DFT results

Crystal; Symmetry; System; Functional; Volume [Å³/atom]
IrSbTe; P213; (111) in-plane biaxial strain of +2%; MACE-MPA-0+D3(BJ) (machine-learned potential); 22.4